Formula & Symmetry & System & Theory & Remark & CBM effective mass [m_0] \\
\hline
CsCuO & No. 139 & - & RPBE & - & 0.45 \\
HfSi2Ge3 & P3m1 & - & GGA-PBE & doubtful: the gap is so narrow that the bands may be inverted & 0.90 \\
Ge$_{2}$SiN$_{4}$ & No. 122 & -2% biaxial strain in the (001) plane & GGA-PBEsol & - & 0.31 \\
Al4PSb3 & Pmm2 & - & PBE+D3 & - & 0.19 \\